Calculated properties

* Sc4Cu3Pd (#65): GGA-PBEsol formation energy from the elements -0.4 eV per atom
* KScS2 (P63/mmc): HSE formation energy from the elements -2.0 eV per atom
* ReCo3 (#194): r²SCAN (remark: doubtful) formation energy from the elements 0.1 eV per atom
* LaCuZn2Si (#44): vdW-DF-cx (remark: doubtful: it includes the strain energy of another functional's geometry) formation energy from the elements -0.4 eV per atom